Computed values

cubic CuPt7 [Fm-3m], at p = 5 GPa | GGA-PBEsol | mean density of states in a window of roughly ±0.2 eV centred on EF: 1.141 states/eV per atom
monoclinic AlBiO3 [C2/m] | TASK | energy at which optical absorption first reaches 10 per micrometre: 4.474 eV | R at 589 nm: 13.19 % | 589 nm refractive index: 2.141 | extinction coefficient at 589 nm: 0.000 | 193 nm refractive index: 2.501 | extinction coefficient at 193 nm: 1.160
W3CrMn8 [P3m1] | MACE-MPA-0 (machine-learned potential) (remark: without LO-TO splitting) | maximum zone-center phonon frequency (no LO-TO splitting): 290 cm-1
triclinic Ca8GeP8Sn3 [P1] | GGA-PBEsol | crystal density: 3.330 g cm⁻³ | average distance from each atom to its closest neighbor: 2.634 angstrom | cell parameter a: 6.948 angstrom | unit-cell parameter b: 8.230 angstrom | lattice constant c: 9.295 angstrom | mean distance between the Ca site and its first-shell neighbors: 3.190 angstrom
tetragonal Ir3Mn [I4/mmm], magnetic configuration: parallel | r2SCAN meta-GGA (remark: doubtful) | average volume per atom: 14 Å3/atom
tetragonal AsBiCd2Cs2 [P4mm] | HSE06 hybrid DFT (remark: doubtful) | theoretical min. direct gap: 0.417 eV
cubic GeY [F-43m] | SCAN | mean density of states in a window of roughly ±0.2 eV centred on EF: 1.918 states/eV per atom | mean Fermi velocity ⟨vF⟩: 1.770 10⁵ m/s
tetragonal AgInIrMg [P42/mmc] | GGA-PBEsol | average volume per atom: 17 Å3/atom
orthorhombic Br4CN2S3 [Pna21], at p = 1 GPa | HISS | theoretical bandgap: 2.5 eV
VMoN2 [P-6m2] | PET-OMat-S (machine-learned potential) | formation energy: -0.9 eV/atom
tetragonal O3SnZr [P4mm], ε_[110] = -0.5%, uniaxial | GGA-PBEsol | theoretical bandgap: 1.2 eV
cubic Co3NbTe4 [P-43m] | PBEsol+DMFT | maximum PM-phase persistent d-shell moment: 0.501 Bohr magnetons | instantaneous d-shell moment (maximum over sites): 1.733 Bohr magnetons